[PBE0-D3(BJ)/SMD//B3LYP-D4 with 12 explicit outer waters] aqueous-phase ligand substitution step [Fe(NH2OH)(H2O)5]²⁺ + NH2OH ⇄ [Fe(NH2OH)2(H2O)4]²⁺ + H2O, ligand, in any protonation state: hydroxylamine (remark: the same calculation in ωB97M-V/SMD missed its lab check; the method's mean absolute error on like measurements is 3.3 log units): log10 of the binding constant at 25 °C = 2.2
[PBE0-D3(BJ)//ωB97X-D3(BJ)] gaseous Cr(C6H6), name: (benzene)chromium: electronic energy of the quintet relative to the septet = 0.53 eV
[r²SCAN] low quartz (SiO2), Sn_Si-H_i associate, net spin 1 μB at charge 0 and 0 μB at charge -1 (remark: it has rearranged away from the named sites; such values missed their lab check): relaxation energy (charge 0, from the geometry of charge -1) = 1.38 eV, Huang Rhys factor (charge 0, from the geometry of charge -1) = 45, effective phonon energy (charge 0, along the 0/-1 configuration coordinate) = 25 meV, relaxation energy (charge -1, from the geometry of charge 0) = 1.76 eV, Huang Rhys factor (charge -1, from the geometry of charge 0) = 57, effective phonon energy (charge -1, along the 0/-1 configuration coordinate) = 26 meV
[ωB97M-V/C-PCM//B3LYP-D4] Ti(OH)3-NHTi(OH)3 + H3O⁺ acid hydrolysis reaction (aq, Ti–N cleavage, cluster model of oxidized Ti nitride surface), 3 further explicit waters, etchant at 1 mol/L, hydrolysis (remark: this method missed its lab check; no saddle was found, so a constrained structure stands in for it; includes the metal's uptake of water; the metal may hold too few waters; forms with a further bridge, which can be much lower, were left out): Gibbs energy of the transition state relative to the separated reactants (Ti-N breaks, 25 °C) = -28.0 kJ/mol